{"compound": "wurtzite-stannite MgCu2SiS4", "system": "niobium substituting for copper, on 1 of 8 sublattice sites", "method": "WC", "net spin moment of the cell [μB]": 3.998, "largest spin moment on one atom [μB]": 1.899}
{"compound": "BaVNiAs2", "space_group": "I-4m2, no. 119", "method": "r2SCAN", "density of states within about 0.2 eV of the Fermi level [states/eV per atom]": 0.421, "spin polarisation near the Fermi level [%]": 42.27, "shear modulus (Hill average) [GPa]": 35.51, "Young's modulus (Hill average) [GPa]": 90.66, "elastic constant C11 [GPa]": 126.8, "elastic constant C12 [GPa]": 34.65}
{"compound": "In6GaAs7", "space_group": "Cm, no. 8", "system": "phosphorus substituting for arsenic (site 3 of 7), on 1 of 21 sublattice sites", "method": "PBEsol", "substitution energy [eV]": -0.02}
{"compound": "Zr2Ti3Ir", "space_group": "R-3m, no. 166", "system": "hafnium substituting for titanium, on 1 of 12 sublattice sites", "method": "PET-OMat-S (machine-learned potential)", "substitution energy [eV]": 0.34}
{"compound": "Co3Pd5Ni2", "space_group": "P3m1, no. 156", "method": "optB88-vdW", "density of states within about 0.4 eV of the Fermi level [states/eV per atom]": 1.284, "spin polarisation near the Fermi level [%]": -57.81, "largest spin moment on one atom [μB]": 1.922}
{"compound": "InAlPSb", "space_group": "Cc, no. 9", "method": "HSE06", "lattice constant a [Å]": 8.519, "lattice constant b [Å]": 8.517, "lattice constant c [Å]": 7.269, "density [g/cm³]": 4.528, "mean distance to the nearest neighbour [Å]": 2.503, "β of the conventional cell [°]": 125.0}
{"compound": "Nb2WVS8", "space_group": "Pmm2, no. 25", "method": "SOGGA", "remark": "doubtful", "net moment [μB/atom]": 0.12}
{"compound": "Ta5Nb5C2N3", "space_group": "P3m1, no. 156", "system": "germanium substituting for carbon (site 1 of 2), doped with 25% germanium", "method": "HSE06", "density of states within about 0.4 eV of the Fermi level [states/eV per atom]": 0.359}
{"compound": "PdTeI2", "space_group": "P2_1/m, no. 11", "system": "2D slab, 1L", "method": "r²SCAN+D3(BJ)", "computed band gap [eV]": 0.49}
{"compound": "Nb2CrMn", "space_group": "P4/mmm", "system": "neutral Nb vacancy, 32-atom cell, from the pure elements", "method": "BEEF-vdW", "remark": "doubtful: it includes the strain energy of another functional's geometry", "defect formation energy [eV]": 4.54}
{"compound": "Ta2NbWCo8", "space_group": "P3m1", "system": "neutral W-on-Ta antisite (next to 12 Co, 3 Ta and 1 W), 36-atom cell", "method": "PBEsol", "density of states within about 0.4 eV of the Fermi level [states/eV per atom]": 1.470, "net spin moment of the cell [μB]": 0.000, "largest spin moment on one atom [μB]": 0.000, "spin polarisation near the Fermi level [%]": -11.14}
{"compound": "Pd3S2", "space_group": "R32", "method": "PBEsol+DMFT", "computed band gap [eV]": 0.00}